Simulation summary

Ru at the coincidence interface of Cu(111) with N-terminated WC-type TaN(0001), one solute atom per 0.66 nm², matched at 4:3 surface cells, rotated by 30°, TaN strained by -0.6% and -0.6% by r2SCAN meta-GGA (remark: not checked against measurements; an idealized interface, with no sites tried inside the TaN; the fracture surfaces are metastable) => free-surface segregation energy from a substitutional site in bulk Cu (negative if bound) (solute on the Cu fracture surface) 0.15 eV